Simulation summary

rev-vdW-DF2 predicts that the surface reaction H₂O₂_ads → OOH_ads + H_ads on Rh(111) with 11.9 × 10¹⁴ cm⁻² of preadsorbed O (supercell area of 1.01 nm²) (remark: not checked against measurements; the layer rearranges into a higher form than its reference, and a lower one may exist; an adsorbed state may be short-lived) has a ΔE_rxn (species adsorbed separately) of 1.03 eV.
DFT-HSE06 gives substitutional F at the O site in a-InGaZnO with In:Ga:Zn = 1:3:6 (site: O, original neighbors: Zn 1.92 Å, Zn 1.97 Å, Ga 2.03 Å, In 2.23 Å) (remark: a learned potential made the glass; not checked against measurements; one site in one model; one of its charges may have a lower form; the ion has left its site, so it's more like an interstitial near a neutral vacancy; a lower form of another sort isn't counted) a (+/-) CTL below the CBM of -0.40 eV.
HSE06 on r2SCAN geometries gives an O atom (bonded to 3 In; to 4 In without the defect; 3.01 Å from the defect) at an O vacancy (charge +2; the missing O was bonded to 2 In and 2 Zn; nearest metals Zn at 2.4 Å, In at 2.6 Å, Zn at 2.6 Å, In at 2.7 Å and In at 3.3 Å) in amorphous 5:1:3 indium-gallium-zinc oxide (remark: such values missed their lab check; a learned potential made the glass; includes a lasting rearrangement of the glass) a C_Q (e²qQ/h) of ¹⁷O of 5.10 MHz.
HSE06 on r2SCAN geometries gives an O atom (neighbours Ga at 1.85 Å (which has 4 O), Ga at 1.87 Å (4 O), Ga at 1.91 Å (5 O); 2.41 Å from the defect) at an O vacancy (charge +2; the missing O was bonded to 1 In and 3 Ga; nearest metals Ga at 2.1 Å, Ga at 2.2 Å, Ga at 2.3 Å, In at 2.5 Å and Ga at 3.1 Å) in amorphous 1:4:1 indium-gallium-zinc oxide (remark: such values missed their lab check; a learned potential made the glass; includes a lasting rearrangement of the glass) a C_Q (e²qQ/h) of ¹⁷O of 5.91 MHz and an EFG asymmetry parameter η of 0.22.
rev-vdW-DF2 predicts that the reaction Hf(NH2)Br4* → Hf(HBr)(NH)Br3* on Hf/N-terminated HfN(100) (remark: this method missed its lab check) has an activation energy from the adsorbed reactant of 1.75 eV.
ωB97X-D3(BJ) predicts that an intermediate of the gas-phase ligand exchange MoHCp(CO)3 + AlCl3 → MoHCl(CO)3 + AlCpCl2 (singlet, with both the old and the new bonds) has an entropy relative to the separated reactants at 298 K and 1 bar of -176.9 J/(mol K), a r_Mo–Cl (extra reactant–reactant bond) of 2.64 Å, a MBO of the extra Mo–Cl bond between the two reactants of 0.43 and a net Hirshfeld charge on the first reactant moiety of 0.09 e.
RPBE ΔSCF on r2SCAN+rVV10 geometries predicts that a surface Mo atom (bonded to 10 Mo, and to O and N of the adsorbate; 0.1 Å above the adsorbate-free surface's top heavy atom) beside intact adsorbed Co(CO)3(NO) on bare Mo(110) (coverage 0.89 per nm²) (remark: its lab check passed, but had no case like this) has an EB(Mo 3d5/2) (EF = 0, calibrated to one experimental line) of 227.93 eV and a Mo 3d5/2 core-level shift with respect to the substrate line of 0.03 eV.
DFT-HSE06 predicts that a Ga atom (bonded to 3 N at 2.00 to 2.01 Å; 0.0 Å from the defect's centre; 0.7 Å into the GaN from the interface) at a Ga dangling bond (backed by three N) (charge 0; spin moment 1 μB; 0.7 Å into the GaN from the interface) in a stack of SiO₂/GaN(1-100) (remark: one small model of the interface) has a ground-state IAO charge of Ga of 0.59 e.
DFT-HSE06 gives Zr_Si–Hf_Si in α-quartz SiO₂ (space group P3₂21) (charge -1, spin 1/2, about C1 symmetry, nucleus: Zr with 4 O at 1.97 to 2.00 Å, part of the defect and with the most spin) (remark: hardly checked against measurements for such a metal; a lower, rearranged state exists; much of the isotropic part may be the PAW potential's error; the isotropic part is numerically unsure by about 3 MHz; the orbital term is left out, and may be large; the isotropic part lacks core polarization) an isotropic ⁹¹Zr HFCC of -218 MHz.
DFT-r2SCAN gives Si_Y in cubic Y₂O₃ (space group Ia-3) (6-coordinate Y site, mean Y–O bond length 2.28 Å, spin-only moments 1 μB (charge +2) and 0 μB (charge +1)) (remark: the host also self-traps holes; such energies were too low in their lab check) a vertical photoionization energy for hole emission from charge state +2 of 1.12 eV.
PBEsol on HSE06 geometries gives Pd_Ti in rutile (TiO₂) (charge +2, spin 1, about Cs symmetry, nucleus: Ti with 6 O at 1.82 to 2.18 Å, 2.18 Å from the atom with the most spin, mean of 2 alike) (remark: not checked against measurements; a lower, rearranged state exists) a CQ(⁴⁷Ti) of -13.0 MHz.
r2SCAN+rVV10 predicts that antipolar Pbca-ZrO₂ with 6.25% of the host cations replaced by calcium and 12.5% by tantalum (σ = 0, single SQS configuration, Zr₂₆Ta₄Ca₂O₆₄) has an effective number of nearest neighbors of Ta of 6.6, a mean bond length around Ta of 2.046 Å, an effective number of nearest neighbors of Zr of 6.7, a mean bond length around Zr of 2.146 Å, an effective number of nearest neighbors of Ca of 6.8 and a mean bond length around Ca of 2.300 Å.
DD-r2SCAN gives diffusion of Al-site La via Al vacancies in AlAs (path: the lowest for long-range travel, charge -3) (remark: not checked against measurements) a migration energy ΔEm of 2.55 eV, an activation volume for migration (positive when the barrier increases with pressure) of -5.6 Å3, a lowest slope of migration energy vs. tensile biaxial strain in the (001) plane among hop orientations of -28 meV/%, a strain derivative of the migration barrier for biaxial strain in the (001) plane (tensile positive), maximum over orientations of 110 meV/%, a lower limit over orientations of the slope of hopping barrier versus tensile strain, uniaxial loading along [110] of -47 meV/% and a largest (most positive) strain coefficient of the migration energy among orientations, under uniaxial tension along [110] of 118 meV/%.
r2SCAN + T-matrix and Boltzmann transport predicts that Pd_Ga in GaN (neutral defect with 3 unpaired electrons, concentration 1 × 10²⁰ cm⁻³) (remark: this method missed its lab check; leaves out scattering by the defect's spin or reorientation) has a mean defect scattering rate of 1 THz phonons of 0.058 ns⁻¹, a mean defect scattering rate of 1.5 THz phonons of 0.41 ns⁻¹, a mean defect scattering rate of 2 THz phonons of 2.2 ns⁻¹, a mean defect scattering rate of 3 THz phonons of 140 ns⁻¹, a mean defect scattering rate of 4 THz phonons of 55 ns⁻¹ and a mean defect scattering rate of 6 THz phonons of 47 ns⁻¹.
DFT-HSE06 predicts that interstitial Ti in zinc-blende CdTe (space group F-43m) (with the pure elements as reservoirs) (remark: a lower state may be missing; a hybrid suits this metal reservoir poorly; not checked against measurements) has a defect formation enthalpy with the Fermi energy at midgap of 0.47 eV, a favoured charge state with the Fermi energy at the middle of the band gap of 2 e, a formation energy at the VBM for charge state +3 of -1.34 eV, a formation energy at the VBM for charge state +2 of -1.11 eV and a formation energy at the VBM for charge state +1 of 0.06 eV.
r2SCAN+rVV10 gives planar-constrained hexagonal h-GaN with 4.17% of the cations replaced by Li and 4.17% by Nb (σ = 0, single SQS configuration, Ga₄₄Li₂Nb₂N₄₈) an average QTAIM atomic charge of Ga of 1.70 e, an average QTAIM atomic charge of Li of 0.88 e, an average QTAIM atomic charge of Nb of 2.41 e and an average QTAIM atomic charge of N of -1.70 e.